bare, unpassivated (001) surface of the monoclinic polymorph of HfO₂, surface O atom (bonded to 2 Hf; 0.1 Å below the adsorbate-free surface's top heavy atom) beside intact adsorbed RuCp2, θ = 0.95 nm⁻²; r2SCAN on r2SCAN+rVV10 geometries (remark: the surface is metastable, as it has a lower form; a bond of the surface opens); Bader charge of O (ground state): -1.24 e; Bader charge of O (with the core hole, counting its charge): -0.74 e
monoclinic ZrO2 [P21/c], La on Zr's site next to a vacancy of O, charge +1, on the O site with 3 Zr at 2.05 to 2.16 Å, atom: O with 4 Zr at 2.12 to 2.41 Å, 2.2 Å from the defect; r2SCAN; Bader charge of O (ground state): -1.39 e; change in the Bader charge of O (from the perfect crystal): -0.03 e